* NaLaScNbO6 (C2/m), +3% uniaxial strain parallel to [100]: PET-OMAD-S+D3(BJ) (machine-learned potential) E_strain 7.270 meV per atom, uniaxial stress (tension positive) 5.955 GPa
* ScAlGa2N4 (R3m), biaxial ε_∥ = +0.8%, (0001) plane: DFT (PBE) ε_s 61.6
* WMo3S8 (Cm): r2SCAN+D3(BJ)-ATM (remark: without LO-TO splitting) top zone-centre optical mode 473 1/cm
* α-zirconium, biaxial ε_∥ = +2%, (10-10) plane: EAM (force field) E_strain 8.758 meV per atom, average in-plane normal stress (+ tensile, − compressive) 2.988 GPa
* MnFePt (Fmm2), -1.5% uniaxial strain parallel to [001]: DFT (PBE) unit-cell parameter c 10.62 angstrom
* InGa3S4 (P3m1), constrained to the InGa3Se4 lattice: PBE+D3(BJ) elastic modulus C33 7.03 GPa, elastic modulus C44 5.45 GPa, Poisson's ratio (Hill) 0.129
* WMoTe4 (P-6m2): rev-vdW-DF2 Voigt–Reuss–Hill shear modulus 32.14 GPa, Young's modulus (Voigt–Reuss–Hill average) 76.18 GPa, elastic modulus C11 129.8 GPa, elastic modulus C12 28.42 GPa, elastic modulus C13 11.90 GPa
* EuMn2CoGa2 (P6/mmm): PBE+U calculated E_g sampled on the k-grid (possibly larger than the full-zone gap, set to 0 when less than 0.1 eV) 0.00 eV
* LiScAlNbO6 (Pm): vdW-DF-cx (remark: doubtful) average electron effective mass 4.53 mₑ
* YScFe4 (F-43m), biaxial ε_∥ = -1.5%, (001) plane: DFT (r2SCAN) average DOS within approximately ±0.2 eV of the Fermi level 0.741 states/eV per atom, spin polarization near the Fermi level -15.21 %, largest local magnetic moment (spin contribution) 2.311 Bohr magnetons
* HfPtS2Se2 (Pm): r2SCAN+rVV10 volume 22.0 Å³/atom
* MgZn5O6 (R3): optB88-vdW directionally averaged hole effective mass (harmonic mean) 0.604 mₑ
* Ga2Al3N5 (R3m): SevenNet-l3i5 (machine-learned potential) volume 11.1 Å³/atom
* Nb2MoWS8, two-dimensional crystal: DFT (PBE) ionisation energy 5.86 eV
* In2BP2As (Imm2): DFT (PBEsol) lowest optical phonon frequency at Γ (imaginary shown as negative) 65.31 1/cm
* SrCaCu2S4 (P4/mmm): DFT (PBE) E_form -1.03 eV per atom